Simulation summary

1. O-vacancy defect close to the Al<sub>2</sub>O<sub>3</sub> (amorphous)/SnO(001) heterointerface, 6.0 Å into the amorphous Al2O3 from interface 1, total charge 0, reaction: the O vacancy + H2 → 2 H on its cations: HSE06+D3(BJ) + transition-state theory with a kT/h prefactor (remark: one path at one site in one model; not checked against measurements) lg(k<sub>f</sub>/s⁻¹), ZPE-corrected, at 125 °C 6.7, lg(k<sub>f</sub>/s⁻¹), ZPE-corrected, at 400 °C 9.5, log10 of the reverse-reaction rate per second with zero-point vibrational energy correction, 125 °C -11.8, log10 of the reverse-reaction rate per second with zero-point vibrational energy correction, 400 °C -1.5